Task: estimate the PET-OMAD-S (machine-learned potential) result for Lu [P63/mmc].
Answer: bulk modulus 48 GPa
Measurements on it find a bulk modulus of 47.4 GPa (298 K).

Q: What does r²SCAN give for Ga₂AlNP₂ [Imm2, orthorhombic]?
A: The theoretical band gap is 0.75 eV.

Task: estimate the GGA-PBEsol result for ordered Cd₀.₅Zn₀.₅S [R3m, rhombohedral].
Answer: lattice constant a 3.941 Å, lattice constant c 19.56 Å, density 4.581 g/cm³ and mean distance to the nearest neighbour 2.371 Å

Task: estimate the PBEsol+SOC result for antifluorite disodium selenide (P = 3 GPa).
Answer: hole mass (harmonic mean over directions) 0.709 m_e

Task: estimate the vdW-DF-C09 result for niobium monophosphide [P6̄m2, hexagonal].
Answer: density of states within about 0.2 eV of the Fermi level 0.266 states/eV per atom and mean Fermi velocity 3.141 10⁵ m/s

Task: estimate the GGA-PBEsol result for KZnAs [P6₃/mmc, hexagonal] (uniaxial strain ∥ [0001]: +1%).
Answer: theoretical smallest direct gap 0.361 eV

Task: estimate the PET-OMAD-S (machine-learned potential) result for B2 IrAl [Pm-3m] (at 10 GPa) (remark: without LO-TO splitting).
Answer: highest zone-center phonon 315 cm-1

Q: What does PET-MAD-S 1.6 (machine-learned potential) give for Mg₂Sb [Fm3̄m, cubic] (remark: without LO-TO splitting)?
A: The highest zone-center phonon is 200 cm-1.